Computed values

Al$_2$AsSb in P3m1, #156, neutral interstitial As ($\mathrm{As_{i}}$), calculated in a cell of 48 atoms; PBEsol+D3(BJ) (remark: doubtful); net spin moment of the cell 0.111 μB; largest spin moment on one atom 0.011 μB
NaNCO in R3m, Hg substituting for Na, 1 in 8; PBE; net spin moment of the cell 0.996 μB; largest spin moment on one atom 0.693 μB
β-Si3N4 in P63/m, C substituting for N (site 1 of 2), 1 in 16; optB86b-vdW (remark: doubtful); net spin moment of the cell 0.999 μB
orthorhombic iron disulphide, substitutional Br impurity at the S site ($\mathrm{Br_{S}}$), doped at 1 in 16, biaxially strained by +2% in the (001) plane; RPBE; net spin moment of the cell 0.986 μB; largest spin moment on one atom 0.278 μB
Li$_2$H$_2$SeO$_5$ in P2$_1$, #4, substitutional N impurity at the O site ($\mathrm{N_{O}}$) (site 3 of 5), 10% N doping; SCAN; net spin moment of the cell 1 μB; largest spin moment on one atom 0.596 μB
AlGaTe$_2$, substitutional Zn impurity at the Ga site ($\mathrm{Zn_{Ga}}$) in a sheet, biaxial ε$_∥$ = -0.8%, doping level 1 in 9; PBE+D3(BJ)+U (remark: doubtful: the moment doesn't fit the electron count, so bands are partly filled on this k-mesh); net spin moment of the cell 0.509 μB; largest spin moment on one atom 0.039 μB
Si5GeN8 in Pm, In substituting for Si (site 1 of 5), 1 in 10; revPBE+D3(BJ) (remark: doubtful: the moment doesn't fit the electron count, so bands are partly filled on this k-mesh); net spin moment of the cell 0.768 μB; largest spin moment on one atom 0.246 μB
fluorite-type SrCl2 in Fm-3m, neutral H interstitial, 24-atom cell; PBE+D3(BJ); net spin moment of the cell 1 μB; largest spin moment on one atom 0.365 μB
Tl3AsSe3 in R3m, P substituting for Se, 1 in 12; r2SCAN; net spin moment of the cell 1 μB; largest spin moment on one atom 0.240 μB
rutile-type silicon dioxide, neutral missing Si atom ($\mathrm{v_{Si}}$), calculated in a cell of 24 atoms; WC (remark: doubtful: the moment doesn't fit the electron count, so bands are partly filled on this k-mesh); net spin moment of the cell 3.351 μB; largest spin moment on one atom 0.529 μB
TiSiO4 in F-43m, Al substituting for Si, 25% Al; PBEsol; net spin moment of the cell 0.929 μB; largest spin moment on one atom 0.056 μB
HfZrTi2O8 in Pm, neutral Ti vacancy (site 1 of 2), 24-atom cell; PBE+U; net spin moment of the cell 4 μB; largest spin moment on one atom 0.974 μB
Mo$_3$WS$_4$Se$_4$ in P3m1, #156, substitutional P impurity at the Se site ($\mathrm{P_{Se}}$) (site 4 of 4), 25% P doping; HSE06 (remark: doubtful); net spin moment of the cell 0.138 μB; largest spin moment on one atom 0.086 μB
HfSSe in P3m1, #156, substitutional Bi impurity at the Se site ($\mathrm{Bi_{Se}}$), 11.1% Bi doping; WC (remark: doubtful); net spin moment of the cell 0.091 μB; largest spin moment on one atom 0.021 μB
Ge$_3$Si$_3$N$_8$ in R3, #146, neutral missing Ge atom ($\mathrm{v_{Ge}}$), calculated in a cell of 28 atoms; PW91; net spin moment of the cell 3.999 μB; largest spin moment on one atom 0.497 μB
spinel cadmium gallium oxide, neutral missing Cd atom ($\mathrm{v_{Cd}}$), calculated in a cell of 28 atoms; PBE; net spin moment of the cell 2 μB; largest spin moment on one atom 0.431 μB
aluminium thiophosphate (AlPS$_4$) in P222, #16, substitutional Br impurity at the S site ($\mathrm{Br_{S}}$) (site 2 of 2), sublattice concentration 1/16; PBE+D3(BJ); net spin moment of the cell 1 μB; largest spin moment on one atom 0.230 μB
GaY3N4 in P3m1, neutral N vacancy (site 2 of 4), 32-atom cell; PBE (remark: doubtful: the moment doesn't fit the electron count, so bands are partly filled on this k-mesh); net spin moment of the cell 0.555 μB; largest spin moment on one atom 0.032 μB
hafnium titanate (HfTiO$_4$) in Pmn2$_1$, #31, substitutional Cl impurity at the O site ($\mathrm{Cl_{O}}$) (site 1 of 4), sublattice concentration 1/16; PBE; net spin moment of the cell 1 μB; largest spin moment on one atom 0.258 μB
MgGeN2 in R3m, C substituting for N (next to 1 Ge), 1 in 32; LDA (remark: doubtful: the moment doesn't fit the electron count, so bands are partly filled on this k-mesh); net spin moment of the cell 1.25 μB; largest spin moment on one atom 0.722 μB
In$_4$P$_3$As in R3m, #160, substitutional Si impurity at the As site ($\mathrm{Si_{As}}$), sublattice concentration 1/4; revPBE+D3(BJ) (remark: doubtful: the moment doesn't fit the electron count, so bands are partly filled on this k-mesh); net spin moment of the cell 0.557 μB; largest spin moment on one atom 0.071 μB
SnSi$_3$Ge$_4$ in Cm, #8, neutral missing Ge atom ($\mathrm{v_{Ge}}$) (site 8 of 8), calculated in a cell of 48 atoms; rSCAN; net spin moment of the cell 0.011 μB; largest spin moment on one atom 0.001 μB
Ba2SrO3 in P-3m1, La substituting for Ba, 25% La; PBE (remark: doubtful); net spin moment of the cell 0.204 μB; largest spin moment on one atom 0.036 μB
α-aluminum trifluoride in R$\bar{3}$c, #167, neutral missing F atom ($\mathrm{v_{F}}$), calculated in a cell of 32 atoms; LDA; net spin moment of the cell 1 μB; largest spin moment on one atom 0.076 μB
lanthanum(III) oxide (La$_2$O$_3$) in P$\bar{3}$m1, #164, neutral interstitial La ($\mathrm{La_{i}}$), 30-atom simulation cell, -1% equibiaxial strain parallel to (0001); HSE06 (remark: doubtful); net spin moment of the cell 0.500 μB; largest spin moment on one atom 0.070 μB
NbTa$_3$N$_4$O$_4$ in Cm, #8, neutral interstitial Ta ($\mathrm{Ta_{i}}$), calculated in a cell of 36 atoms; LDA (remark: doubtful: the moment doesn't fit the electron count, so bands are partly filled on this k-mesh); net spin moment of the cell 0.735 μB; largest spin moment on one atom 0.190 μB
AlGaSc$_2$O$_6$ in R3, #146, neutral missing Sc atom ($\mathrm{v_{Sc}}$) (site 2 of 2), calculated in a cell of 40 atoms; PBEsol; net spin moment of the cell 3 μB; largest spin moment on one atom 0.346 μB
ReNa$_5$O$_6$ in C2/m, #12, neutral missing Na atom ($\mathrm{v_{Na}}$) (site 2 of 3), calculated in a cell of 36 atoms; LAK; net spin moment of the cell 1 μB; largest spin moment on one atom 0.305 μB
InAl$_2$ScO$_6$ in R3, #146, neutral missing Al atom ($\mathrm{v_{Al}}$) (site 2 of 2), calculated in a cell of 40 atoms; MS2; net spin moment of the cell 3 μB; largest spin moment on one atom 0.509 μB
Ge$_7$Si$_5$ in P3m1, #156, neutral missing Ge atom ($\mathrm{v_{Ge}}$) (site 4 of 7), calculated in a cell of 48 atoms; optB88-vdW (remark: doubtful: the moment doesn't fit the electron count, so bands are partly filled on this k-mesh); net spin moment of the cell 0.667 μB; largest spin moment on one atom 0.128 μB
SnGe$_3$Si$_8$ in P3m1, #156, substitutional P impurity at the Si site ($\mathrm{P_{Si}}$) (site 4 of 8), sublattice concentration 1/24; r²SCAN+rVV10 (remark: doubtful); net spin moment of the cell 0.333 μB; largest spin moment on one atom 0.012 μB
spinel MnSc$_2$Se$_4$, neutral missing Sc atom ($\mathrm{v_{Sc}}$), calculated in a cell of 28 atoms; PBE; net spin moment of the cell 17 μB; largest spin moment on one atom 4.114 μB